DFT results

Formula  Symmetry  Functional  Heat of formation [eV per atom]
HfPd5  Cmmm  DFT (r2SCAN)  -0.6
LuInGa2O6  P-1  DFT (r2SCAN)  -2.5